Computed values

| crystal | space group | system | method | result |
|---|---|---|---|---|
| Cu<sub>2</sub>CdSiSe<sub>2</sub>S<sub>2</sub> | C2, no. 5 | at T = 300 K | r²SCAN | median mean free path of heat-carrying phonons 120 nm; κ-weighted median phonon speed 2.3 km/s; median relaxation time of heat-carrying phonons 46 ps |
| SnGe<sub>3</sub>S<sub>4</sub> | Pm, no. 6 | electrons as charge carriers | HSE06 + SOC | Seebeck coefficient at room temperature and a carrier concentration of 1e+18 cm⁻³ -511 uV/K; Seebeck coefficient at room temperature and a carrier concentration of 1e+19 cm⁻³ -317 uV/K; Seebeck coefficient at room temperature and a carrier concentration of 1e+20 cm⁻³ -143 uV/K; Seebeck coefficient at room temperature and a carrier concentration of 1e+21 cm⁻³ -42 uV/K |